Computed values

Compound; Space group; System; Theory; Result
zinc-blende AlP; F-43m; interstitial O, charge -2; HSE06; "d(O–Al) for the 4 closest Al atoms 1.96 Å; stretching force constant between oxygen and each of its 4 nearest aluminum atoms 2.1 eV/Å²; d(O–P) for the 6 closest P atoms 2.88 Å; stretching force constant between oxygen and each of its 6 nearest phosphorus atoms 3.0 eV/Å²"
wurtzite aluminum nitride; -; O(N), in the q = +1 charge state; PBEsol; "d(O–Al) for the 3 closest Al atoms 1.96 Å; stretching force constant between oxygen and each of its 3 nearest aluminum atoms 2.6 eV/Å²; O–Al distance (4th nearest Al atom) 1.97 Å; k_stretch(O–Al) for the 4th nearest Al 1.9 eV/Å²"